Calculated properties

Calculations on Ag₂CuPSe₄ [#82] with HSE06+D3 yield an E_form of -0.16 eV/atom.
As measured, SiO2 (phase not stated) has a mean surface energy of 0.2577 J/m² (powder, filler surface in air, sum of dispersion and polar components, gravimetric wetting measurement). With r²SCAN+rVV10, we obtain for alpha-cristobalite SiO₂ [#92] (remark: with most of the surface rearranged) an elongation of the Wulff shape of 1, an equilibrium morphology flatness of 1.28, a surface area fraction of the dominant form on the equilibrium crystal shape of 37 %, a Wulff-averaged surface energy of 1.80 J m⁻² and a formation energy at a particle size of 5 nm of -2.847 eV/atom.
With HSE06, we obtain for α-GaAsO₄ a computed direct band gap of 5.49 eV and a computed band gap with SOC of 5.41 eV.
Calculations on Ca7La16BeSn8O48 [P1] with HSE06 yield an atomic volume of 14.3 Å³ per atom.
In experiments on Ca3(PO4)2 (R-3m), the density is 3.47 g/cm³ (tuite). With HSEsol, we obtain for gamma-Ca₃(PO₄)₂ a computed direct band gap of 7.48 eV, a ρ of 3.56 g cm⁻³ and a decomposition energy ΔEd (compound minus competing phases) of 20 meV atom⁻¹.
With r²SCAN, we obtain for NaLiSiB3 [P63mc] an E_form of -0.16 eV/atom.
Calculations on Ba₈CaAg₃Bi₄O₂₄ [#221] with r²SCAN+rVV10 yield an atomic volume of 15.0 Å³ per atom.
With G0W0@r²SCAN, we obtain for ordered Cs₀.₅K₀.₅Se [#59] a computed electronic energy gap Eg in the G0W0 approximation of 3.49 eV.
With r²SCAN+rVV10, we obtain for the (-111) surface of HfGe8Si3Se24 [P1] a surface formation energy of 0.54 J m⁻².
Calculations on the (100) surface of BiPdTe [P213] with r²SCAN yield a surface formation energy of 0.45 J m⁻².
With r²SCAN+rVV10, we obtain for Hg₃Te₂Se [#44] a lowest formation energy of an AB + BA antisite defect pair of 2.17 eV.
With r²SCAN+rVV10, we obtain for Na5TlC12(BH4)2 [P21/m] a modulus of rigidity (G) of 45 GPa and an E of 107 GPa.